DFT results

With r2SCAN+rVV10, we obtain for CoPdNi₄ in P2/m (remark: doubtful: the cells may be in different spin or electronic states, so their differences needn't come from the stated change) an average DOS within approximately ±0.4 eV of the Fermi level of 1.069 states/eV per atom, a spin polarization near the Fermi level of -75.75 % and a maximum atom-resolved spin moment of 2.125 μB.
Calculations on K2LuAlO4 in P2/m with r2SCAN meta-GGA yield a static ε_r of 27.5.
With r2SCAN meta-GGA, we obtain for V2Rh in Fd-3m (remark: doubtful; without LO-TO splitting) a highest optical phonon frequency at Γ of 486 cm-1.
Calculations on Al₃Si in Pm3̄m with DFT-LDA yield an atomic volume of 15.1 Å³/atom.